Task: estimate the HSE06 result for F on Te's site in Zn5Te4S [Imm2] (site 4d at 0 0.3 0.29).
Answer: transition level above valence band (+1/-1) 1.28 eV and transition level below conduction band (+1/-1) 0.69 eV

Q: What does HSE06 give for a (011̄)-oriented gamma-CuMoO₄ surface [P1̄, triclinic] (3 O termination above 3 Mo, from the bulk band edges)?
A: The electron affinity is 5.35 eV.